{"compound": "orthorhombic CoNiSi4", "space_group": "Pmmn", "system": "(1 0 0) facet, 5.6-Å-thick slab", "method": "LDA", "remark": "doubtful: it includes the strain energy of another functional's geometry", "E_surf [J/m²]": 2.06}
{"compound": "beta-Ge3N4", "space_group": "P63/m", "system": "(0001) facet, 6.2-Å-thick slab", "method": "PBE", "E_surf [J/m²]": 1.86}
{"compound": "PtPd2Ni3Si3", "space_group": "Amm2", "system": "(010) surface, 15.9 Å film", "method": "PBEsol", "remark": "doubtful: it includes the strain energy of another functional's geometry", "E_surf [J/m²]": 2.13}
{"compound": "tetragonal FeB", "space_group": "I41/amd", "system": "(1 1 0) facet, 6.2-Å-thick slab", "method": "PBEsol", "E_surf [J/m²]": 2.53}
{"compound": "Ga3AlN4", "space_group": "P3m1", "system": "(11-20) surface, 8.0 Å film", "method": "PBEsol", "remark": "doubtful: it includes the strain energy of another functional's geometry", "E_surf [J/m²]": 1.96}
{"compound": "HfGeO4", "space_group": "I41/a", "system": "(001) surface, 5.2 Å film", "method": "PBEsol", "E_surf [J/m²]": 1.14}
{"compound": "rhombohedral In4AlN2Sb3", "space_group": "R3m", "system": "(11-20) facet, 4.1-Å-thick slab", "method": "PBEsol", "remark": "doubtful: it includes the strain energy of another functional's geometry", "E_surf [J/m²]": 0.22}
{"compound": "TiIrSi2", "space_group": "Pmn21", "system": "(100) surface, 7.9 Å film", "method": "PET-OMat-S (machine-learned potential)", "E_surf [J/m²]": 1.34}
{"compound": "AuCu3-type YIn3", "space_group": "Pm-3m", "system": "(111) surface, 5.4 Å film", "method": "r2SCAN", "remark": "doubtful: it includes the strain energy of another functional's geometry", "E_surf [J/m²]": 0.79}
{"compound": "hexagonal Mn3Sn", "space_group": "P63/mmc", "system": "(0001) facet, 6.4-Å-thick slab", "method": "PBE", "remark": "doubtful: it includes the strain energy of another functional's geometry", "E_surf [J/m²]": 1.57}
{"compound": "hcp Ru", "space_group": "P63/mmc", "system": "(11-20) surface, 5.4 Å film", "method": "PET-MAD-S 1.6 (machine-learned potential)", "E_surf [J/m²]": 3.57}
{"compound": "InGaAsSb", "space_group": "R3m", "system": "(11-20) surface, 6.6 Å film", "method": "PBE", "E_surf [J/m²]": 0.35}
{"compound": "hexagonal CaFI", "space_group": "P63/mmc", "system": "(11-20) facet, 8.3-Å-thick slab", "method": "PBE", "E_surf [J/m²]": 0.13}
{"compound": "TaWN2", "space_group": "P3m1", "system": "(11-20) surface, 9.1 Å film", "method": "PBE", "remark": "doubtful: it includes the strain energy of another functional's geometry", "E_surf [J/m²]": 1.12}
{"compound": "monoclinic Si2C3", "space_group": "C2/m", "system": "(0 0 1) facet, 8.4-Å-thick slab", "method": "LDA", "remark": "doubtful: it includes the strain energy of another functional's geometry", "E_surf [J/m²]": 1.76}
{"compound": "tetragonal RuO2", "space_group": "I41/amd", "system": "(1 1 0) facet, 6.7-Å-thick slab", "method": "MACE-MPA-0 (machine-learned potential)", "E_surf [J/m²]": 1.27}
{"compound": "Co", "space_group": "Fm-3m", "system": "(110) surface, 15.0 Å film", "method": "PBE", "E_surf [J/m²]": 2.44, "observed": "Co (Fm-3m): mean surface energy 1.95 J/m² (solid-vapour, near melting point)"}
{"compound": "hexagonal Gd2O3", "space_group": "P-3m1", "system": "(0001) facet, 11.5-Å-thick slab", "method": "PET-OMat-S (machine-learned potential)", "E_surf [J/m²]": 0.70}
{"compound": "zinc-blende InP", "space_group": "F-43m", "system": "(110) surface, 4.2 Å film", "method": "PBEsol", "E_surf [J/m²]": 0.58, "observed": "surface energy 0.86 J/m² (single crystal, (110) face, indentation bend fracture)"}
{"compound": "In2GaN3", "space_group": "I-4m2", "system": "(100) surface, 5.2 Å film", "method": "PET-MAD-S 1.6 (machine-learned potential)", "E_surf [J/m²]": 1.65}
{"compound": "tetragonal ZrTiO4", "space_group": "I-4m2", "system": "(1 0 0) facet, 7.8-Å-thick slab", "method": "PBEsol", "remark": "doubtful: it includes the strain energy of another functional's geometry", "E_surf [J/m²]": 0.69}
{"compound": "face-centered cubic Rh", "system": "(1 1 1) facet, 15.3-Å-thick slab", "method": "revPBE", "remark": "doubtful: it includes the strain energy of another functional's geometry", "E_surf [J/m²]": 1.82}
{"compound": "tetragonal VTaC2", "space_group": "P4/mmm", "system": "(1 1 0) facet, 8.7-Å-thick slab", "method": "r2SCAN", "E_surf [J/m²]": 1.48}
{"compound": "orthorhombic SrCa2F6", "space_group": "Immm", "system": "(1 1 0) facet, 9.8-Å-thick slab", "method": "PBE+D3(BJ)", "remark": "doubtful: it includes the strain energy of another functional's geometry", "E_surf [J/m²]": 0.52}